Fe7O2F14 (P-1, #2); r²SCAN+U shifted to the HSE06 gap; refractive index at long wavelengths: 1.71; electronic permittivity: 2.91; refractive index at 589 nm: 1.71; birefringence at long wavelengths: 0.149; birefringence at 589 nm: 0.246; onset of direct absorption at 1 per μm: 1.65 eV
AgScF5 (Immm, #71); r2SCAN meta-GGA; volume: 15 Å³ per atom
Y5Co19 (R-3m, #166); r2SCAN meta-GGA; magnetic moment: 1.2 μB per atom
Ce6NbO12 (R-3, #148); r²SCAN+U; mean Bader charge (Ce): 2.19 e; mean Bader charge (Nb): 2.86 e; mean Bader charge (O): -1.33 e
SrGa (Cmcm, #63); r2SCAN meta-GGA; states at the Fermi level per eV per atom of its element (Sr 4d): 0.57; states at the Fermi level per eV per atom of its element (Ga 4s): 0.018; states at the Fermi level per eV per atom of its element (Ga 4p): 0.89
HoBi2O4Br (P4/mmm, #123); r2SCAN meta-GGA; field gradient Vzz (Bi): -23.8 ×10²¹ V/m²; field gradient's asymmetry (Bi): 0.00; quadrupole coupling size (Bi): 243 MHz; highest NQR line (Bi): 40.5 MHz; field gradient Vzz (O): 6.39 ×10²¹ V/m²; field gradient's asymmetry (O): 0.91
NpTiI6 (P-31m, #162); r²SCAN+U+rVV10; sizes of spin moments (with spin-orbit coupling, Np): 3.67 μB; sizes of spin moments (with spin-orbit coupling, Ti): 0.91 μB; net spin moment (with spin-orbit coupling): 2.88 μB per formula unit
thorium selenite (P21/c, #14); r2SCAN meta-GGA; hydrostatic bulk modulus: 36.2 GPa
Ti5Fe4Ga (P4/mmm, #123); r2SCAN meta-GGA; reflectance (450 nm): 48 %; reflectance (550 nm): 49 %; reflectance (633 nm): 53 %; reflectance (650 nm): 53 %
CaFe2O4 (Pmmn); r²SCAN+U; volume: 12 Å³ per atom
MgSi (Cmcm, #63); r2SCAN meta-GGA; states at the Fermi level: 0.31 per eV per atom
CaNiAs (P63/mmc); r2SCAN meta-GGA; plasma frequency: 4.61 eV; rms Fermi velocity: 5.10 ×10⁵ m/s; resistivity times mean free path: 13.8 ×10⁻¹⁶ Ω m²; lowest plasma frequency: 1.76 eV; highest plasma frequency: 5.51 eV; resistivity times mean free path along best axis: 10.1 ×10⁻¹⁶ Ω m²
MnGe(BO3)2 (R-3); r²SCAN+U; shear modulus: 85.8 GPa; Young's modulus: 220 GPa; Poisson ratio: 0.28; density: 4.42 g/cm³; hydrostatic bulk modulus: 159 GPa; universal anisotropy index: 1.2
KCrF6 (R-3, #148); r²SCAN+U; other spins edge below the valence band top: 1.36 eV; other spins edge above the conduction band bottom: 0.91 eV
La2RhSe (Cmcm, #63); r²SCAN+rVV10; states at the Fermi level per eV per atom of its element (La 5d): 0.99; states at the Fermi level per eV per atom of its element (La 4f): 0.11; states at the Fermi level per eV per atom of its element (Rh 4d): 0.32; states at the Fermi level per eV per atom of its element (Se 4p): 0.077
C14H8Mn2N12W (P-1, #2); r²SCAN+rVV10; volume: 13 Å³ per atom